When Ti5S4 (space group I4/m) is calculated with r²SCAN, the worst-axis ρ0λ is 21.1 ×10⁻¹⁶ Ω m².